DFT results

orthorhombic palladium diselenide, carriers: electrons, per-atom: 0.05
functional: r²SCAN
superconducting temperature with 0.05 electrons per atom in r2SCAN: 1.7 K
superconducting temperature by anisotropic theory with 0.05 electrons per atom in r2SCAN: 2.0 K
electron-phonon coupling λ with 0.05 electrons per atom in r2SCAN: 0.52
logarithmic mean energy of the phonons that couple with 0.05 electrons per atom in r2SCAN: 12.0 meV

CdI2-type SiS2 in P-3m1, carriers: electrons, per-atom: 0.05
functional: r²SCAN
superconducting temperature with 0.05 electrons per atom in r2SCAN: 0.3 K
superconducting temperature by anisotropic theory with 0.05 electrons per atom in r2SCAN: 0.3 K
electron-phonon coupling λ with 0.05 electrons per atom in r2SCAN: 0.32
logarithmic mean energy of the phonons that couple with 0.05 electrons per atom in r2SCAN: 29.5 meV

CuPt-ordered Ga0.5Al0.5As, carriers: electrons, per-atom: 0.05
functional: r²SCAN
superconducting temperature with 0.05 electrons per atom in r2SCAN: 0.0 K
superconducting temperature by anisotropic theory with 0.05 electrons per atom in r2SCAN: 0.0 K
electron-phonon coupling λ with 0.05 electrons per atom in r2SCAN: 0.29
logarithmic mean energy of the phonons that couple with 0.05 electrons per atom in r2SCAN: 15.1 meV

rhombohedral TbNaSe2 in R-3m, rhombohedral, carriers: electrons, per-atom: 0.05
functional: r²SCAN
superconducting temperature with 0.05 electrons per atom in r2SCAN: 0.0 K
superconducting temperature by anisotropic theory with 0.05 electrons per atom in r2SCAN: 0.0 K
electron-phonon coupling λ with 0.05 electrons per atom in r2SCAN: 0.18
logarithmic mean energy of the phonons that couple with 0.05 electrons per atom in r2SCAN: 13.5 meV

rhombohedral aluminum carbide, carriers: electrons, per-atom: 0.05
functional: r²SCAN
superconducting temperature with 0.05 electrons per atom in r2SCAN: 5.9 K
superconducting temperature by anisotropic theory with 0.05 electrons per atom in r2SCAN: 5.5 K
electron-phonon coupling λ with 0.05 electrons per atom in r2SCAN: 0.53
logarithmic mean energy of the phonons that couple with 0.05 electrons per atom in r2SCAN: 36.2 meV

4H-tin disulfide, carriers: electrons, per-atom: 0.05
functional: r²SCAN
superconducting temperature with 0.05 electrons per atom in r2SCAN: 7.3 K
superconducting temperature by anisotropic theory with 0.05 electrons per atom in r2SCAN: 7.5 K
electron-phonon coupling λ with 0.05 electrons per atom in r2SCAN: 0.67
logarithmic mean energy of the phonons that couple with 0.05 electrons per atom in r2SCAN: 21.2 meV

orthorhombic Bi2SeS2 in Pnma, orthorhombic, carriers: electrons, per-atom: 0.05
functional: r²SCAN
superconducting temperature with 0.05 electrons per atom in r2SCAN: 5.4 K
superconducting temperature by anisotropic theory with 0.05 electrons per atom in r2SCAN: 5.5 K
electron-phonon coupling λ with 0.05 electrons per atom in r2SCAN: 0.94
logarithmic mean energy of the phonons that couple with 0.05 electrons per atom in r2SCAN: 7.7 meV

InSiTe3 in R-3, carriers: electrons, per-atom: 0.05
functional: r²SCAN
superconducting temperature with 0.05 electrons per atom in r2SCAN: 1.1 K
superconducting temperature by anisotropic theory with 0.05 electrons per atom in r2SCAN: 1.2 K
electron-phonon coupling λ with 0.05 electrons per atom in r2SCAN: 0.48
logarithmic mean energy of the phonons that couple with 0.05 electrons per atom in r2SCAN: 9.9 meV